{"compound": "MoVS2Se2", "space_group": "P3m1", "system": "(0001) plane strained biaxially by +1.2%", "method": "PBE+D3(BJ)", "average volume per atom [Å^3/atom]": 18.4}
{"compound": "ordered Na0.5Li0.5Si", "space_group": "Imm2", "system": "under 3 GPa", "method": "HSEsol", "calculated energy band gap [eV]": 0.00}
{"compound": "ordered W0.25Mo0.75S0.5Se1.5", "space_group": "Cm", "system": "(100) biaxial strain, ε∥ = -4.5%, ε⊥ = 0", "method": "r2SCAN+D3(BJ)", "strain energy per atom [meV per atom]": 68.78, "mean in-plane stress (negative in compression) [GPa]": -13.51}
{"compound": "PtSeTe", "space_group": "P3m1", "method": "PBE+D3(BJ)", "lattice parameter along the a axis [angstrom]": 3.925, "c-axis length [angstrom]": 4.890, "volumetric mass density [g/cm³]": 10.23, "nearest-neighbor distance averaged over all atoms [angstrom]": 2.611}
{"compound": "SnSi5Ge6", "space_group": "Cm", "system": "+1.2% uniaxial strain along [100]", "method": "GFN1-xTB (tight binding)", "average volume per atom [Å^3/atom]": 23.9}
{"compound": "Ru3Sb", "space_group": "Pmmn", "method": "PBEsol", "remark": "without LO-TO splitting", "highest-frequency Γ mode without LO–TO splitting [1/cm]": 239}
{"compound": "HgPbSe2", "space_group": "P3m1", "method": "PBEsol", "average volume per atom [Å^3/atom]": 33.3}
{"compound": "W2MoS9", "space_group": "Cmmm", "system": "under 4.5 GPa", "method": "PBE", "longest center-to-vertex distance in the S coordination polyhedron [angstrom]": 2.332, "change in cell volume [%]": -5.745}
{"compound": "B2 PdTi", "method": "PBE", "formation enthalpy [eV atom⁻¹]": -0.47}
{"compound": "ordered Hf0.5Ti0.5C", "space_group": "R-3m", "method": "PBE", "DOS near EF (about ±0.2 eV) [states/eV per atom]": 0.148}
{"compound": "Mg2ZnO3", "space_group": "Immm", "method": "PBE", "average volume per atom [Å^3/atom]": 9.8}
{"compound": "RuGe", "space_group": "Pm-3m", "system": "+1.2% uniaxial strain along [001]", "method": "PBEsol", "volumetric mass density [g/cm³]": 10.63, "nearest-neighbor distance averaged over all atoms [angstrom]": 2.603, "minimum distance from Ge to its nearest neighbors [angstrom]": 2.603, "longest center-to-vertex distance in the Ge coordination polyhedron [angstrom]": 2.603, "average transverse strain [%]": -0.288}